Computed values

Sn substituting for Al (site 1 of 6) in RhCu3Al6 (space group P3m1) (1 in 18) was studied in DFT-HSE06, where its substitution energy equals 0.8 eV.
Within DFT-PBEsol, the neutral Pb self-interstitial (Pb(i)) in Pb1 S1 Se1 Sn1 (space group P2/m, #10) (32 atoms/cell) is found to have a calculated gap between filled and empty levels of 0.000 eV.
A neutral H interstitial in Mn2Rh6B (space group Fm-3m) (36-atom cell) was studied in DFT-r2SCAN, where its density of states within about 0.4 eV of the Fermi level equals 0.905 states/eV per atom, its spin polarisation near the Fermi level equals 30.11 % and its net spin moment of the cell equals 33.15 μB.
Within EAM (force field), the (010) surface of Ag2Cu7Al3 (space group Imm2) (5.5 Å film) is found to have a surface energy of 1.5 J/m2.
The neutral Ni vacancy (V(Ni)) (site 2 of 2) in Cu3 Ni4 (space group I4/mmm, #139) (copper-rich, 35 atoms/cell) was studied in DFT-r2SCAN, where its formation energy equals 1.5 eV.
Within DFT-r2SCAN, tau-MnAl is found to have a lattice constant a of 2.719 Å and a lattice constant c of 3.623 Å. Experimentally, it has a = 2.77, c = 3.54 Å (τ, tetragonally distorted CsCl type).
Within r2SCAN+rVV10, the (010) surface of As1 Ca1 Zn1 (space group C2/m, #12) (t_film = 10.5 Å) is found to have a calculated smallest direct gap of 0.725 eV.
Within SevenNet-l3i5 (machine-learned potential), Hg substituting for Ga in Ca4Ag2InGa (space group R-3m) (1 in 4) is found to have a substitution energy of -0.3 eV.